Within PET-OMat-S (machine-learned potential), tetragonal K₃SbBi₂O₉ in P4/mmm is found to have a Voigt–Reuss–Hill shear modulus of 72.18 GPa, an E_VRH of 168.0 GPa, an elastic stiffness constant C11 of 234.6 GPa, an elastic stiffness constant C12 of 20.16 GPa, an elastic stiffness constant C13 of 8.65 GPa and an elastic stiffness constant C33 of 208.1 GPa.

simple cubic germanium was studied in MACE-MPA-0 (machine-learned potential), where its Voigt–Reuss–Hill shear modulus equals 27.48 GPa, its E_VRH equals 71.99 GPa, its elastic stiffness constant C11 equals 150.3 GPa, its elastic stiffness constant C12 equals 19.48 GPa and its elastic stiffness constant C44 equals 13.99 GPa. Experiment gives Ge (Fd-3m) a shear modulus of 52 GPa (300 K, sqrt(C44(C11-C12)/2) from single-crystal constants) and a Young's modulus of 141 GPa (orientation average).